rev-vdW-DF2 gives NiTaGe2 [P4/mmm] a density of states within about 0.2 eV of the Fermi energy of 1.078 states/eV per atom and a ⟨v_F⟩ of 3.046 10⁵ m/s. rVV10 predicts that AlAg2Sr2 [Immm] has a density of states within about 0.2 eV of the Fermi energy of 0.546 states/eV per atom. optB88-vdW gives Hf2S3Te [Pm] a density of states within about 0.2 eV of the Fermi energy of 0.070 states/eV per atom. r2SCAN predicts that MnP-type SnPd has a density of states within about 0.2 eV of the Fermi energy of 0.230 states/eV per atom. LDA (VWN) gives AgCdScY [F-43m] a density of states within about 0.2 eV of the Fermi energy of 1.074 states/eV per atom and a ⟨v_F⟩ of 3.085 10⁵ m/s. HSE06 predicts that GaSr2BaO [P4/mmm] has a density of states within about 0.2 eV of the Fermi energy of 0.708 states/eV per atom. HISS+SOC gives Nb2TaS2Se4 [P3m1] (at the lattice parameters of TaPt2S2Se4) a density of states within about 0.2 eV of the Fermi energy of 0.626 states/eV per atom. HSE06 predicts that Ga2NAs [P3m1] (under biaxial strain of -0.5% in the (0001) plane) has a density of states within about 0.2 eV of the Fermi energy of 0.095 states/eV per atom, an elastic strain energy of 0.568 meV/atom and a direction-averaged in-plane stress σ_ip (positive for tension) of -1.067 GPa. PBEsol gives ZnIn [I4_1/amd] a density of states within about 0.2 eV of the Fermi energy of 0.348 states/eV per atom, a ⟨v_F⟩ of 15.50 10⁵ m/s, a directionally averaged bare plasma frequency of 11.16 eV, a free-carrier plasma energy in the ab plane of 10.69 eV, a c-axis Drude plasma frequency of 12.05 eV and a direction-averaged ρλ of 6.402 10⁻¹⁶ Ω m². HSE06 gives TiGe [P4/mmm] a density of states within about 0.2 eV of the Fermi energy of 0.503 states/eV per atom. HSE06 predicts that VTaGe [I4/mmm] has a density of states within about 0.2 eV of the Fermi energy of 0.484 states/eV per atom. HISS predicts that Zn3SeC3 [P-6m2] has a density of states within about 0.2 eV of the Fermi energy of 0.100 states/eV per atom. SOGGA gives L12 Co3Ti [Pm-3m] ((001) in-plane biaxial strain of +1.5%, no out-of-plane cell relaxation) a density of states within about 0.2 eV of the Fermi energy of 1.206 states/eV per atom, a ⟨v_F⟩ of 2.334 10⁵ m/s, a spin polarisation near the Fermi level of -62.75 %, a max. atomic spin moment m_s of 1.075 μ_B, an elastic strain energy of 5.458 meV/atom and a direction-averaged in-plane stress σ_ip (positive for tension) of 6.191 GPa. HSE06 gives SnGe3 [P-4m2] ((001) in-plane biaxial strain of +1%, no out-of-plane cell relaxation) a density of states within about 0.2 eV of the Fermi energy of 0.014 states/eV per atom. BEEF-vdW predicts that NbNS [Immm] has a density of states within about 0.2 eV of the Fermi energy of 0.277 states/eV per atom. PBEsol gives B2 cobalt monosilicide (sheared by +6.75% between the [001] and [110] axes) a density of states within about 0.2 eV of the Fermi energy of 0.887 states/eV per atom, a ⟨v_F⟩ of 2.532 10⁵ m/s, a spin polarisation near the Fermi level of -54.44 %, a max. atomic spin moment m_s of 0.474 μ_B, an elastic strain energy of 12.46 meV/atom and a shear stress of 5.998 GPa. HSE06 predicts that PtSrSb2 [Cmmm] has a density of states within about 0.2 eV of the Fermi energy of 0.135 states/eV per atom, a G_VRH of 24.65 GPa, an E_Hill of 64.71 GPa, a polycrystalline Poisson's ratio ν (Hill average) of 0.312, a v_L (polycrystal) of 3.355 km/s and a polycrystalline transverse sound velocity of 1.752 km/s. WC predicts that InZnAuY [F-43m] has a density of states within about 0.2 eV of the Fermi energy of 0.327 states/eV per atom and a ⟨v_F⟩ of 9.363 10⁵ m/s. HISS gives Ta2AsP [Pmc2_1] (at the lattice parameters of Mo2AsP) a density of states within about 0.2 eV of the Fermi energy of 0.190 states/eV per atom. HISS+SOC predicts that TiWSi [Pmmn] has a density of states within about 0.2 eV of the Fermi energy of 0.312 states/eV per atom. optB88-vdW predicts that AlAu2 [Fm-3m] has a density of states within about 0.2 eV of the Fermi energy of 0.341 states/eV per atom and a ⟨v_F⟩ of 12.76 10⁵ m/s. r2SCAN+rVV10 predicts that Rh4NbSc [F-43m] has a density of states within about 0.2 eV of the Fermi energy of 1.183 states/eV per atom. SCAN+rVV10 predicts that V2SiMoC4 [P3m1] has a density of states within about 0.2 eV of the Fermi energy of 0.461 states/eV per atom. AM05 gives NiCuCa2Ge2 [P-4m2] a density of states within about 0.2 eV of the Fermi energy of 0.573 states/eV per atom. PBEsol+SOC gives MoTiGe [Pmm2] (at the lattice parameters of TiNbGe) a density of states within about 0.2 eV of the Fermi energy of 0.573 states/eV per atom. r2SCAN+rVV10 gives Ni [Pm-3n] a density of states within about 0.2 eV of the Fermi energy of 1.931 states/eV per atom, a spin polarisation near the Fermi level of -85.67 % and a max. atomic spin moment m_s of 0.753 μ_B. Experimentally, Ni (fcc, Fm-3m) has an ordered moment of 0.6 μB (for Ni, 0 K, neutron diffraction). mBEEF gives Ga2PSb [P3m1] (uniaxial strain ∥ [1-100]: +1%) a density of states within about 0.2 eV of the Fermi energy of 0.027 states/eV per atom. HLE17 predicts that Au2SnSb2 [R-3m] has a density of states within about 0.2 eV of the Fermi energy of 0.459 states/eV per atom. vdW-DF-cx gives SnAu2Li [Fm-3m] a density of states within about 0.2 eV of the Fermi energy of 0.282 states/eV per atom. HSE06 gives Ag2Au [C2/m] a density of states within about 0.2 eV of the Fermi energy of 0.222 states/eV per atom. PBEsol predicts that AlIn2Se2O2 [C2/m] has a density of states within about 0.2 eV of the Fermi energy of 0.272 states/eV per atom. LDA (VWN) predicts that Al5Mg [P-62m] (at the lattice parameters of MgGa5) (remark: doubtful) has a density of states within about 0.2 eV of the Fermi energy of 0.427 states/eV per atom.